Simulation summary

amorphous ternary oxide containing indium and gallium in a mole ratio of 1 to 5, O atom (bonded to 2 In and 2 Ga; to 2 In and 1 Ga without the defect; 3.12 Å from the defect) at interstitial H (charge -1; as a hydroxyl; nearest metals Ga at 2.3 Å, Ga at 2.6 Å, In at 2.7 Å, Ga at 2.8 Å and Ga at 3.1 Å) | HSE06 on r2SCAN geometries (remark: such values missed their lab check; a learned potential made the glass; metals trap two of the electrons, and in HSE06 such forms are almost never as stable as charge +1; the sign means little, as η is near 1) | ¹⁷O QCC (C_Q) 1.92 MHz
pristine Ru(0001) slab, band of the up-and-down vibration of H bonded to three Ru (the higher in wavenumber of 2 such; 3 modes per cell) at the reacting site after the step SiH2* → SiH* + H* (earlier: SiH4 dissociates at its bond to H, then the fragment gives H to the face), 1.0 nm² surface cell | r2SCAN+rVV10 (remark: not checked against measurements; one H had left the Si atom beforehand, which the equation doesn't show; the product may have lower forms) | infrared band strength per cell for out-of-plane polarisation 1.2 km/mol
surface-hydroxylated α-Al₂O₃(0001) with bridge-bonded OH at an areal density of 15.3 nm⁻², band of the antisymmetric N-C stretch of CH3 bonded to N (mixed with the bend of OH bonded to two Al; rock of CH3 bonded to N; one mode per cell) at the reacting site before the step O-H* + O-SiMe2(NMe2)* → (O)2SiMe2* + HNMe2 (earlier: SiMe2(NMe2)2 binds at O-H and loses NMe2 as HNMe2), 1.4 nm² surface cell | r2SCAN+rVV10 | ⟨d⟩ of the stretching bonds 1.456 angstrom | longitudinal interatomic force constant (Cartesian IFC) of the bond 20.2 eV/Å² | assigned motion's contribution to the vibrational band 51 %
amorphous Ga-Zn oxide (Ga:Zn = 1:5), Zn atom (bonded to 4 O; 3.06 Å from the defect) at interstitial H (charge +1; as a hydroxyl; nearest metals Zn at 2.6 Å, Zn at 2.6 Å, Zn at 2.7 Å, Zn at 3.1 Å and Ga at 3.4 Å) | LAK on r2SCAN geometries (remark: such values missed their lab check; a learned potential made the glass; includes a lasting rearrangement of the glass) | QCC C_Q for Zn-67 24.0 MHz
m-hafnium(IV) oxide, Ag_Hf, charge 0, spin 1/2, about C1 symmetry, nucleus: O with 1 Ag at 1.97 Å and 2 Hf at 2.09 to 2.12 Å, 2.76 Å from the atom with the most spin | r2SCAN on HSE06 geometries | ¹⁷O quadrupole coupling constant -6.83 MHz | net unpaired spin inside the atomic Voronoi polyhedron 0.025 electrons
hydroxylated hexagonal La₂O₃(0001) at a coverage of 10.0 OH per nm², reaction O-H* + ZrCl4 → O-ZrCl3* + HCl (first ligand exchange), 1.20 nm² supercell | ωB97M-V//r2SCAN+rVV10 (remark: r2SCAN+rVV10 missed its lab check on barriers; a higher saddle may lie on the way) | ΔE‡ (from an intermediate) 0.90 eV | ETS relative to separated reactants -3.25 eV | reverse barrier from an intermediate 0.90 eV | overall activation energy, largest rise from any state to a later one, with desorption included 1.40 eV
aqueous cleavage of the Ti-N bond of Ti(OOH)(OH)2-NHTi(OH)3 (a cluster model of titanium nitride in peroxide) by HCl, 3 additional explicit water molecules, 1 M preassociated etchant, incoming ligand binds to the metal first | PBE0-D3(BJ)/SMD//B3LYP-D4 (remark: this method missed its lab check; the change with temperature is unreliable; rough, as its top isn't a saddle; the metal has fewer neighbors than in many solids, so may react far more easily than its film; the metal may hold too few waters; ωB97M-V's barriers on metals are below measured ones; forms with a further bridge, which can be much lower, were left out) | decadic logarithm of the Eyring–Polanyi rate per bond in s⁻¹ at 80 °C with the pre-formed etchant complex at 1 mol dm⁻³ 3.8
wurtzite GaN co-doped with Ca (16.7% of cation sites) and Si (16.7% of cation sites), (0001) thin film under 0% biaxial strain, one quasirandom Ga₃₂Ca₈Si₈N₄₈ supercell | r2SCAN+rVV10 (remark: not checked against measurements) | a 3.233 angstrom | c-axis lattice constant 5.205 angstrom
3C-SiC [F-43m], B on C's site next to B on C's site, 3C polytype, charge -1, spin 1/2, about C2v symmetry, nucleus: B with 4 Si at 1.92 to 1.97 Å, part of the defect and with the most spin, mean of 2 alike | r2SCAN on HSE06 geometries | ¹¹B quadrupolar coupling constant CQ 1.38 MHz | net unpaired spin inside the atomic Voronoi polyhedron 0.233 electrons
6-layer stack of BN in Ab Bc Ab Ca Bc Ca stacking, anion positions in capital letters, lowest atomic plane first | optB86b-vdW (remark: not checked against measurements) | difference in mean electrostatic potential at the atomic sites (layer 2 minus layer 1, counted from the bottom) 157.0 mV | difference in mean electrostatic potential at the atomic sites (layer 3 minus layer 2, counted from the bottom) -138.7 mV | difference in mean electrostatic potential at the atomic sites (layer 4 minus layer 3, counted from the bottom) -146.5 mV | difference in mean electrostatic potential at the atomic sites (layer 5 minus layer 4, counted from the bottom) -141.8 mV | difference in mean electrostatic potential at the atomic sites (layer 6 minus layer 5, counted from the bottom) 112.5 mV
ditantalum silicide (Ta₂Si) [I4/mcm, no. 140], freestanding 1.16-nm-thick (110)-oriented thin film, 11-atomic-layer slab, both surfaces Ta-terminated, unrelaxed spacing of 0.75 Å to the subsurface Si layer, T = 300 K, transport along [11̄1̄] | PBEsol on rescaled r2SCAN geometries (remark: not checked against measurements) | ballistic-limit G/W (chemical potential shift Δμ = -0.2 eV) 8.15 G₀/nm | ballistic-limit G/W (chemical potential shift Δμ = -0.1 eV) 9.78 G₀/nm | ballistic-limit G/W (chemical potential shift Δμ = +0.1 eV) 8.16 G₀/nm | ballistic-limit G/W (chemical potential shift Δμ = +0.2 eV) 7.74 G₀/nm
α-cristobalite SiO₂(101) with a single-silanol density of 4.9 nm⁻², reaction Y-O-H* + ZnEt2 → Y-O-ZnEt* + C2H6 (next cycle's ligand exchange; following O-H* + YCp3 → O-Y(C5H5)2* + CpH and then O-Y(C5H5)2* + H2O → O-Y(C5H5)(OH)* + CpH and then O-Y(C5H5)(OH)* + H2O → O-Y(OH)2* + CpH; the grafted Y is bonded to three O and one OH of the surface), cell area 1.63 nm² | r2SCAN+rVV10 (remark: a surface group had already gained or lost an atom, unlike in the equation; the reference surface relaxed to a lower form; the starting fragment isn't quite the equation's) | ΔE_ZPE for the forward barrier from the adsorbed state -0.12 eV | ΔZPE (separated reactants → transition state) -0.07 eV | zero-point energy correction to the adsorption energy before reaction 0.05 eV | ZPE(separated products) − ZPE(separated reactants) 0.07 eV
the aqueous cleavage of the Si-O bond of Si(OH)2F-OSi(OH)3 (a cluster model of SiO2) by acid hydrolysis with H3O⁺, no further explicit waters, etchant at 1 mol/L, associative path | ωB97M-V/C-PCM//B3LYP-D4 (remark: this method missed its lab check; the change with temperature is unreliable; with so few waters the barrier may be far off) | per-bond log10 TST rate (rate in s⁻¹) for 1 M etchant at T = 80 °C -0.5 | per-bond log10 TST rate (rate in s⁻¹) for 1 M etchant at T = 160 °C 2.0
RuSi [Pm-3m], Re migration by the vacancy mechanism, on Si's site, paired with a vacancy of Si, rich limits set by the pure elements or spontaneous vacancies, ignoring other compounds | RPBE on r2SCAN geometries (remark: the same calculation in r2SCAN missed its lab check; may not be converged with the cell's size; diffusion in real samples may be far faster) | Ru-rich activation energy for diffusion via equilibrium vacancies 1.64 eV | Si-rich activation energy for diffusion via equilibrium vacancies 2.11 eV
reaction MoO2(acac)2* + H* → MoO2(acac)* + Hacac* on Mo(321) precovered with 7.8 H per nm², 1.67 nm² cell, Hacac: acetylacetone (enol), acac: acetylacetonate | optB88-vdW//rev-vdW-DF2 (remark: the same calculation in rev-vdW-DF2 missed its lab check on clean surfaces' barriers; the barrier may be far too high, as the path may not begin at the reactant's lowest pose; DFT didn't follow the whole path) | activation energy relative to the separately adsorbed reactants 1.47 eV
hydroxylated β-Ga₂O₃(010) with 5.8 terminal and 5.8 bridging OH/nm², reaction O-InEt2* + H2O → O-InEt(OH)* + C2H6 (co-reactant's ligand exchange; following O-H* + InEt3 → O-InEt2* + C2H6; the grafted In is bonded to one O and two OH of the surface), 1.37 nm² supercell | ωB97M-V//r2SCAN+rVV10 (remark: r2SCAN+rVV10 missed its lab check on barriers; a higher saddle may lie on the way; a lower path may exist; the saddle covers only a later part of the step) | activation barrier from the adsorbed state 1.05 eV | ETS relative to separated reactants 0.32 eV
IrO2 [P42/mnm], interstitial Si | PBEsol on r2SCAN geometries (remark: not checked against measurements) | Si defect formation energy (reference: elemental bulk Si) 1.05 eV
solid Pd(C12H28NP2Te2)2 (C12H28NP2Te2 has SMILES CC(C)P(=[Te])(N=P([Te-])(C(C)C)C(C)C)C(C)C), molecular crystal, space group P-1, 1 formula unit per primitive cell | rev-vdW-DF2 (remark: this method missed its lab check on differences between like compounds) | zero-point energy contribution to the sublimation enthalpy -1.1 kJ/mol
cubic yttrium sesquioxide [Ia3̄, no. 206], Ge_Y–N_O, charge -1, spin 1/2, on the Y site with 6 O at a mean 2.28 Å, about C1 symmetry, nucleus: Ge with 1 N at 1.82 Å and 2 O at 1.91 to 1.95 Å, part of the defect and with the most spin | r2SCAN on HSE06 geometries (remark: this charge is never the stable one) | e²qQ/h of ⁷³Ge 62.2 MHz | net unpaired spin inside the atomic Voronoi polyhedron 0.457 electrons
gaseous Pt(CO)2(NCMe), name: (acetonitrile)dicarbonylplatinum | PBE0-D3(BJ)//ωB97X-D3(BJ) (remark: not checked against measurements; the ion may have a lower form) | adiabatic EA with the anion optimized to a complex of weakly interacting fragments 1.00 eV
aluminum monophosphide (AlP) [F4̄3m, no. 216], brittle cleavage parallel to the (100) crystallographic plane, complementary Al- and P-terminated surfaces, initial interplanar distance 1.37 Å at the cleavage plane | r²SCAN | decohesion energy without relaxation at a separation of 0.15 Å beyond the equilibrium interplanar spacing 0.092 J/m2 | decohesion energy without relaxation at a separation of 0.3 Å beyond the equilibrium interplanar spacing 0.345 J/m2 | decohesion energy without relaxation at a separation of 0.45 Å beyond the equilibrium interplanar spacing 0.725 J/m2 | decohesion energy without relaxation at a separation of 0.6 Å beyond the equilibrium interplanar spacing 1.193 J/m2 | decohesion energy without relaxation at a separation of 0.76 Å beyond the equilibrium interplanar spacing 1.749 J/m2 | decohesion energy without relaxation at a separation of 0.8 Å beyond the equilibrium interplanar spacing 1.889 J/m2
amorphous In-Ga-Zn oxide (In:Ga:Zn = 1:3:6), O atom (bonded to 3 Zn; 2.74 Å from the defect) at an O vacancy (charge 0; the missing O was bonded to 4 Zn; nearest metals Zn at 1.6 Å, Zn at 1.8 Å, Zn at 1.8 Å, Zn at 2.9 Å and Zn at 3.1 Å) | LAK on r2SCAN geometries (remark: such values missed their lab check; a learned potential made the glass) | ¹⁷O QCC (C_Q) 2.72 MHz
aqueous conversion of [Fe(C10H13N2O8)(H2O)] (distorted octahedral, sextet, ligand bound by 2 amine N and 3 carboxyl O, protonated at carboxyl O) to [Fe(C10H13N2O8)] (octahedral, sextet, ligand bound by 2 amine N and 4 carboxyl O, protonated at carboxyl O), balanced by liquid water; ligand, in any protonation state: ethylenediaminetetraacetate | ωB97M-V/SMD//B3LYP-D4 with no outer waters (remark: not checked against measurements) | change in standard Gibbs free energy at 25 °C -3.4 kJ/mol
BP (F-43m) with Mg on 3.12% of the B sites (1.3×10²¹ cm⁻³), periodic array of neutral dopants, at the undoped r2SCAN lattice, no spin-orbit coupling | HSE06 on r2SCAN geometries (remark: not checked against measurements; its carriers are neither clearly free nor bound) | CBM shift upon doping, with host-core alignment 0.075 eV | CBM spectral weight 94 % | fraction of the conduction band edge state on magnesium 0.8 %
a-In₂O₃, In atom (bonded to 4 O; to 5 O without the defect; 2.30 Å from the defect) at an O vacancy (charge 0; the missing O was bonded to 4 In; nearest metals In at 1.9 Å, In at 2.1 Å, In at 2.3 Å, In at 2.8 Å and In at 3.9 Å) | r²SCAN (remark: such values missed their lab check, which had only other elements; a learned potential made the glass; the structure isn't a minimum in HSE06; it may ionize in a larger cell) | nuclear quadrupole interaction constant C_Q(¹¹⁵In) -224 MHz | asymmetry parameter η of the electric field gradient tensor 0.03
amorphous In-Ga-Zn-O (In:Ga:Zn = 5:1:6), In atom (bonded to 6 O; 2.82 Å from the defect) at interstitial H (charge +1; as a hydroxyl; nearest metals Zn at 2.2 Å, In at 2.5 Å, Zn at 2.5 Å, In at 2.5 Å and In at 2.6 Å) | r²SCAN (remark: not checked against measurements; a learned potential made the glass; without the cell's charged background, about 0.2 eV higher per unit of positive charge; with the core hole its sign may differ) | In 1s binding energy shift in the initial-state approximation, relative to the In mean in the pristine film -0.21 eV | change in the atom's initial-state In 1s binding energy on introducing the defect 0.32 eV
bare monoclinic ZrO2(-111), C atom (bonded to 3 H and N; one of 2 alike) of intact adsorbed HNMe2, coverage 0.75 per nm² | HSE06 ΔSCF on r2SCAN+rVV10 geometries (remark: its lab check passed, but had no case like this) | C 1s core-level binding energy (CLBE, from the surface's pre-adsorption vacuum level, aligned to one measured peak) 291.26 eV
germanium-I, In_Ge–V_Ge, at the measured lattice, charge 0, spin 1/2, about C2h symmetry, nucleus: Ge with 4 Ge at 2.45 to 2.46 Å, 8.22 Å from the atom with the most spin, mean of 2 alike | HSE06 (remark: probably depends on the cell's size; sensitive to the k-mesh; the isotropic part lacks core polarization) | isotropic ⁷³Ge hyperfine constant -6.66 MHz | uniaxial part (A∥ − A_iso)/2 of the Ge-73 hyperfine tensor -0.19 MHz
Si–Si cleavage step in silicon wet etching by aqueous OH⁻ with N(CH₃)₄⁺ (cluster model SiH(SiH₃)F-SiH₃), 3 extra explicit H2O, [preassociated etchant] = 1 M, associative mechanism | ωB97M-V/C-PCM//B3LYP-D4 (remark: this method missed its lab check) | Gibbs free energy of the reactant complex relative to the separated reactants at 25 °C 34.2 kJ/mol | G(adduct intermediate) − G(separated reactants) at 25 °C -31.6 kJ/mol | Gibbs free energy of TS2 (Si–Si cleavage and H transfer) relative to the separated reactants at 25 °C -6.7 kJ/mol | Gibbs free energy of the product complex relative to the separated reactants at 25 °C -130.4 kJ/mol
Zr incorporated at one Si lattice site in the surface plane of NiSi(111) with mixed Ni–Si termination, lattice parameters b < a < c | RPBE on rescaled rev-vdW-DF2 geometries (remark: the same calculation in rev-vdW-DF2 missed its lab check on pure metals) | substitution energy of Zr for Si relative to bulk Zr and bulk Si -0.21 eV | segregation energy relative to the equivalent site 4.9 Å below the surface (negative if this site is favored) -0.79 eV
monoclinic (P21/c) ZrO2 with Al on 3.12% of the cation sites and V on 3.12% of the cation sites, stress-free, one quasi-random Zr30AlVO64 cell | PBEsol | mean strain-clamped static permittivity, electronic plus ionic 21.6 | smallest principal component of the clamped static dielectric tensor 17.6 | intermediate principal low-frequency dielectric constant at constant strain, ionic plus electronic 22.5 | largest eigenvalue of the static dielectric tensor at fixed strain 24.6
aqueous [Co(H2PO4)2(H2O)4]⁺, octahedral, singlet, ligand bound by 2 phosphoryl O, protonated at phosphoryl O ×4; ligand, in any protonation state: phosphate | ωB97M-V/SMD//B3LYP-D4 with 12 explicit outer waters | total IAO charge on the outer water molecules 0.68 e